formula; system; method; valence band maximum below the vacuum level [eV]
wurtzite aluminum monophosphide; (10-10) slab, t_film = 6.7 Å; PBE0@PBE; 6.6